Calculated properties

brownmillerite Ba₂In₂O₅ (carriers: electrons, per-atom: 0.02) was studied in r²SCAN, where its superconducting critical temperature T_c with 0.02 added electrons per atom in r2SCAN equals 0.2 K, its T_c (anisotropic, r2SCAN, 0.02 e⁻/atom doping) equals 0.2 K, its electron-phonon coupling strength calculated with r2SCAN for 0.02 added electrons per atom equals 0.32 and its Allen-Dynes logarithmic average frequency ω_ln for n-type doping of 0.02 carriers per atom, calculated with r2SCAN equals 22.2 meV.
Within r²SCAN, O₆Sn₂Zr in P3̄1m (carriers: electrons, per-atom: 0.02) is found to have a superconducting critical temperature T_c with 0.02 added electrons per atom in r2SCAN of 1.3 K, a T_c (anisotropic, r2SCAN, 0.02 e⁻/atom doping) of 3.3 K, an electron-phonon coupling strength calculated with r2SCAN for 0.02 added electrons per atom of 0.37 and an Allen-Dynes logarithmic average frequency ω_ln for n-type doping of 0.02 carriers per atom, calculated with r2SCAN of 51.4 meV.